First-principles data

the reaction MoOCl2* → MoOCl* + Cl* on Mo/Si-terminated tetragonal MoSi2(110) by rev-vdW-DF2 (remark: the saddle has no imaginary mode on a rigid slab) → breaking Mo-Cl bond distance at the TS 3.31 Å, Bader charge on the adsorbate in the transition state (net) -1.25 e, ZPE difference between transition state and initial state -0.02 eV
decomposition of surface-bound MoCl₅ to surface-bound MoCl₄ and Cl on Mo(110) with 5.3 coadsorbed H atoms per nm², lateral cell area: 1.12 nm² by rev-vdW-DF2 (remark: further bonds break past the saddle) → breaking Mo-Cl bond distance at the TS 2.94 Å, magnitude of the imaginary vibrational wavenumber at the saddle point, slab kept rigid 39 cm⁻¹, Bader charge on the adsorbate in the transition state (net) -1.79 e, ZPE difference between transition state and initial state 0.00 eV